DFT results

DFT-r2SCAN predicts that Rb2MgHfO4 [Pnnm] has a bulk modulus K of 99 GPa.
DFT-r2SCAN predicts that Al2NiCa [Cmcm] has a bulk modulus K of 64 GPa.
DFT-r2SCAN predicts that Mo8Ni3N12 [C2/m] has a bulk modulus K of 280 GPa.
r²SCAN+U gives Ca(VO)2(PO4)2 [Fdd2] a bulk modulus K of 124 GPa.
DFT-PBEsol gives Al3Co4Fe2Nb3 [P-3m1] a bulk modulus K of 216 GPa.
DFT-r2SCAN gives FeY3C4 [Immm] a bulk modulus K of 129 GPa.
DFT-r2SCAN predicts that Al3Fe2Mn3 [P6_3/mcm] has a bulk modulus K of 119 GPa.
r²SCAN+U gives TiCuO3 [Cc] a bulk modulus K of 156 GPa.
DFT-PBEsol predicts that GaVTi2 [Cmcm] has a bulk modulus K of 142 GPa.
DFT-r2SCAN predicts that Ru3Mo [P-6m2] has a bulk modulus K of 315 GPa.
DFT-r2SCAN predicts that Mg5VO6 [R-3m] has a bulk modulus K of 169 GPa.
DFT-r2SCAN predicts that Be6Pd4CoFe [P4/mmm] has a bulk modulus K of 176 GPa.
DFT-PBEsol gives Os4NiVSc2B2 [P4/mbm] a bulk modulus K of 264 GPa.
DFT-r2SCAN gives Pd6B [C2/c] a bulk modulus K of 173 GPa.
DFT-PBEsol predicts that Ni9Ge [P4/mmm] has a bulk modulus K of 216 GPa.
DFT-PBEsol predicts that YFeGeH [P4/nmm] has a bulk modulus K of 109 GPa.
DFT-r2SCAN gives MgB2C2 [Cmce] a bulk modulus K of 165 GPa.
r²SCAN+rVV10 predicts that SrSiN2 [P2_1/c] has a bulk modulus K of 114 GPa.
DFT-r2SCAN predicts that Ni2FeV3Si3 [Amm2] has a bulk modulus K of 178 GPa.
DFT-PBEsol gives FeMnC [P6_3mc] a bulk modulus K of 340 GPa.
DFT-r2SCAN gives Ga3Mn2 [P4/mmm] a bulk modulus K of 80 GPa.
r²SCAN+U predicts that FeSc2AlO6 [P-6m2] has a bulk modulus K of 202 GPa.
DFT-r2SCAN gives Cr3Ti3GeSiSb [P-6] a bulk modulus K of 120 GPa.
DFT-r2SCAN predicts that Hf2CdB3 [P-3m1] has a bulk modulus K of 163 GPa.